At the detailed balance with unit sticking on rev-vdW-DF2 level, SiO(ads) on Mo(321) (remark: this method missed its lab check on binding energies) shows a log10 of the desorption rate constant in s⁻¹ at 200 °C of -30.4, a log10 of the desorption rate constant in s⁻¹ at 300 °C of -22.2 and a log10 of the desorption rate constant in s⁻¹ at 400 °C of -16.5. According to one-shot HSE06 on r²SCAN+rVV10 orbitals and geometries, a self-standing TiO₂(001) film of 6 cationic layers derived from the bulk brookite structure (indexed with a = 9.2 Å, b = 5.4 Å, c = 5.1 Å, clean slab biaxially strained by +2%) (remark: not checked against measurements; one-shot gaps come out too wide in this compound; the k-mesh can miss a band edge) has a mean electron affinity of the two faces of 3.86 eV and a calculated energy band gap (counting any surface states) of 4.39 eV. According to LAK on r²SCAN geometries, a Zn atom (bonded to 4 O; 3.56 Å from the defect) at interstitial H (charge -1; as H on metal; nearest metals Ga at 1.5 Å, Ga at 2.5 Å, Ga at 2.6 Å, Zn at 3.2 Å and Ga at 3.4 Å) in amorphous InGaZnO4 of low density (5.53 g/cm³) (remark: such values missed their lab check; a learned potential made the glass; usually not the lowest form at this charge; includes a lasting rearrangement of the glass) has a C_Q (e²qQ/h) of ⁶⁷Zn of -19.1 MHz. According to ωB97M-V/SMD//B3LYP-D4, the fourth transition state in the aqueous cleavage of the Si-N bond of SiF3-NHSiH3 (a cluster model of silicon nitride) by water (helped by H2SO4) (3 further explicit waters, etchant at 1 mol/L, its parts already together, associative path; at this point: 2 H transfers) has a Si–N(leaving group) Wiberg bond index of 0.45, a charge of the central Si in Knizia's intrinsic atomic orbital scheme of 1.95 e and an IAO-derived partial atomic charge on the N being displaced of -0.93 e. According to harmonic transition-state theory on optB88-vdW//rev-vdW-DF2, the reaction CH3C(CH2)O* → CH2C(CH2)O* + H* on Ru(10-15) (remark: the same calculation in rev-vdW-DF2 missed its lab check on barriers) has a log10 k_fwd (s⁻¹) at 200 °C of 7.7, a log10 k_fwd (s⁻¹) at 300 °C of 8.5, a log10 k_fwd (s⁻¹) at 400 °C of 9.0 and a log10 of the reverse rate coefficient in s⁻¹ per surface site at 300 °C, for unit coverages of the reacting species of 6.2. At the r²SCAN+rVV10//rev-vdW-DF2 level, SiCl₂ adsorbed on CO-precovered Rh(111) with 7.9 CO per nm² (surface cell area 1.01 nm²) (remark: the same calculation in rev-vdW-DF2 missed its lab check on clean surfaces; the slab's lower magnetic state isn't used) shows a ΔE_ads (negative for stable adsorption) of -3.54 eV and a coverage-induced change in adsorption energy from the clean surface (positive if weaker) of 0.47 eV. According to r²SCAN+rVV10, an O atom (bonded to C, and to Ge of the surface; accepting an H bond from O) of intact adsorbed acetylacetone (enol) on adsorbate-free Ge(100) with buckled Ge-Ge dimers in a p(2×2) arrangement (adsorbed at an areal density of 0.78/nm²) has a d(O–C) of 1.36 Å, an adsorbate–surface O–Ge bond length of 1.87 Å, a length of the hydrogen bond accepted from oxygen, measured between H and the acceptor of 2.09 Å and a vertical distance above the highest heavy atom of the adsorbate-free surface of 1.3 Å. According to DLPNO-CCSD(T)/CBS//B3LYP-D4 plus ωB97M-V/SMD solvation, the aqueous cleavage of the Si-O bond of Si(OH)3-OPO(OH)2 (a cluster model of phosphosilicate glass) by HF with H3O⁺ (3 additional explicit water molecules, 1 M preassociated etchant, associative pathway) (remark: this method missed its lab check; the change with temperature is unreliable) has a log10 of the Eyring rate constant per bond (s⁻¹) at 80 °C and 1 M preassociated etchant of 5.2.